Q: What does r²SCAN+rVV10 give for the reaction Mg* + F* + CH4(g) → Mg(CH3)* + HF(g) at a top Mg atom (originally bonded to 5 F) on MgF2(110) (1.58 nm² slab cell) (remark: not checked against measurements; a state may be metastable)?
A: The reaction energy of ligand uptake is 3.58 eV.

Task: estimate the harmonic transition-state theory on rev-vdW-DF2 result for *Ta(CH3)3Cl2 + *AlI3 → *Ta(CH3)3Cl + *AlClI3 on Al-terminated Al3Ta(110) (remark: this method missed its lab check on barriers; an adsorbed state has a lower form, perhaps behind a barrier; no saddle was found on the path; further bonds break past the saddle).
Answer: lg(k_f/s⁻¹) at 200 °C, site-normalised, unit coverages 8.0, lg(k_f/s⁻¹) at 300 °C, site-normalised, unit coverages 9.2 and lg(k_f/s⁻¹) at 400 °C, site-normalised, unit coverages 10.1

Task: estimate the r²SCAN+rVV10 result for the reaction HfI4 → HfI3* + I* at a full inhibitor layer of pyridine (bound by pyridine → C5H4N* + ½ H2; 4.7 per nm²) on clean (110) facet of W (in-plane cell area 1.48 nm²) (remark: not checked against measurements; from a constrained structure, not a true saddle; the inhibitors move aside, over an unknown barrier).
Answer: saddle-point energy relative to the isolated reactants 0.05 eV, transition-state energy relative to the adsorbed state 0.54 eV and shift of the transition-state energy by the inhibitor, inhibited less uninhibited surface, each at its best site 5.25 eV

Q: What does PBE0-D3(BJ)//ωB97X-D3(BJ) give for the reaction WF(NH2)(g) + e⁻ → WF⁻(g) + NH2(g) (remark: not checked against measurements; a ground state's spin is unsure)?
A: The thermodynamic energy threshold E_thr at 0 K is 3.13 eV.

Q: What does ωB97X-D3(BJ) give for gaseous MoCp2⁺ (quartet, cation of: bis(cyclopentadienyl)molybdenum)?
A: The zero-point vibrational energy is 4.651 eV.

Task: estimate the ωB97M-V/SMD//B3LYP-D4 result for the intermediate in the aqueous cleavage of the P-O bond of PO(OH)2-OPO(OH)2 (a cluster model of phosphosilicate glass) by F⁻ (3 further explicit waters, etchant at 1 mol/L, associative path; at this point: adduct).
Answer: P-O WBO (bond to leaving group) 0.46, central P atomic charge (IAO) 2.24 e, IAO charge q(O) of the leaving atom -0.99 e and Wiberg bond index (WBI) for the new P-F bond 0.49

Q: What does ωB97X-D3(BJ) give for gaseous IF2⁻ (singlet, anion of: iodine difluoride)?
A: The zero-point vibrational energy is 0.077 eV.

Task: estimate the r2SCAN meta-GGA result for a Ga atom (bonded to 4 O; 3.83 Å from the defect) at an O vacancy (charge 0; the missing O was bonded to 3 Ga; nearest metals Ga at 1.6 Å, Ga at 1.6 Å, Ga at 2.3 Å, Ga at 3.3 Å and Ga at 3.7 Å) in amorphous gallium zinc oxide with an atomic Ga:Zn ratio of 5:1 (remark: such values missed their lab check; a learned potential made the glass).
Answer: C_Q(⁷¹Ga) -15.4 MHz and EFG asymmetry parameter η 0.74

Task: estimate the ωB97M-V/SMD//B3LYP-D4 result for the first transition state in the aqueous oxidation of the Si-C bond of SiF3-CH3 (a cluster model of a low-k organosilicate) by H2SO5 (3 further explicit waters, etchant at 1 mol/L, its parts already together, multistep oxidation; at this point: Si-O forms and H transfer).
Answer: Si-C WBO (bond to leaving group) 0.79, central Si atomic charge (IAO) 1.93 e, IAO charge q(C) of the leaving atom -0.94 e and Wiberg bond order of the Si–O bond being formed 0.37

Task: estimate the r²SCAN+rVV10 on r²SCAN geometries result for one impact of a neutral 6.8 eV Xe atom on Pt(111) without adsorbates (incidence angle 30° from the surface normal, impact parameters 1.38 and 1.69 Å to two top-layer Pt atoms, slab at 0 K, at peak force on the projectile) (remark: not checked against measurements; one trajectory, not a mean).
Answer: potential energy relative to the slab at rest and the projectile at infinity 3.50 eV

Q: What does r²SCAN+rVV10 give for substitutional CH at the Se site in a freestanding InSe monolayer (remark: such values missed their lab check)?
A: The ε(+/0) − E_v is 0.07 eV, the donor ionization energy (+/0) is 2.00 eV, the position of the +1/0 defect transition level relative to E_vac is -6.20 eV, the acceptor ionization energy (0/−) is 0.60 eV, the E_c − ε(0/−) is 1.47 eV and the position of the 0/-1 defect transition level relative to E_vac is -5.67 eV.

Q: What does harmonic transition-state theory on RPBE//rev-vdW-DF2 give for the surface reaction SiI(CH3)3_ads → SiI(CH3)2_ads + CH3_ads over Cu(111) (remark: only an estimate, as no saddle converged; the reactant is unbound in this method, so this means little)?
A: The log10 of the rate constant of the forward reaction in s⁻¹ at 200 °C is -4.3, the log10 of the rate constant of the forward reaction in s⁻¹ at 300 °C is -1.6 and the log10 of the rate constant of the forward reaction in s⁻¹ at 400 °C is 0.4.